Simulation summary

When VRh (Cmmm) (-1% biaxial strain in the (001) plane) is calculated with WC, the density of states within about 0.2 eV of the Fermi energy is 0.752 states/eV per atom and the avg. Fermi velocity vF is 2.668 10⁵ m/s.
We ran rMS-RPBEl on In₂AuAg₃MgCa (#166) (remark: doubtful: it includes the strain energy of another functional's geometry) and found that its total energy with respect to the Cm-ordered phase is -3.447 meV atom⁻¹.
We ran GFN1-xTB (tight binding) on RuCoNi2Si8 (R-3m) (-3% uniaxial strain along [1-100]) and found that its E(ε) − E(0) is 3.223 meV atom⁻¹ and its uniaxial stress (tension positive) is -2.367 GPa.
When Al₄Cu₂Ni (#65) is calculated with HSEsol (remark: doubtful: the k-mesh, or the interpolation on it, may be too coarse), the Hill-averaged shear modulus GH is 89.25 GPa and the Hill-averaged Young's modulus is 218.7 GPa.
When Cu₄PtRh₃ (#10) (at 4 GPa) is calculated with GGA-PBEsol, the density of states within about 0.2 eV of the Fermi energy is 0.868 states/eV per atom.
We ran SevenNet-l3i5 (machine-learned potential) on Fe4Ni (I4/m) and found that its Hill-averaged shear modulus GH is 49.30 GPa, its Hill-averaged Young's modulus is 128.8 GPa, its single-crystal elastic constant C11 is 173.2 GPa, its single-crystal elastic constant C12 is 43.46 GPa, its single-crystal elastic constant C13 is 103.3 GPa and its single-crystal elastic constant C33 is 181.0 GPa.
We ran HSE on MoTa₆ (#139) (at 6 GPa) and found that its calculated energy gap is 0.0 eV.
When NO2 (P-1) (at 1.5 GPa) is calculated with HSE06+D3, the conduction-band effective mass is 2.32 m0.
When CuAsSe₄ (#82) is calculated with PET-OMAD-S (machine-learned potential), the volume per atom is 25 Å^3/atom.
We ran HSE06+D3 on CTe₂ (#62) and found that its calculated energy gap is 1.6 eV.
When MnRaTeO₆ (#149) (at 2 GPa) is calculated with DD-r2SCANH, the largest local magnetic moment (spin contribution) is 2.943 μB.
We ran optB88-vdW on rhombohedral NiLaO₃ and found that its density of states within about 0.2 eV of the Fermi energy is 0.324 states/eV per atom.
We ran SevenNet-0 (machine-learned potential) on AgCs₂Cl (#63) and found that its incompressibility is 15 GPa.
When Lu2C2N4O (C2/c) (on the lattice of La2C2N4O) is calculated with GGA-PBEsol, the conduction-band effective mass is 1.14 m0.
When SO₂ (#41) (at 6 GPa) is calculated with HSE06+D3, the calculated energy gap is 3.6 eV.
When Al₂InMn (#139) is calculated with HSE, the net magnetic moment μ is 1.0 μ_B/atom.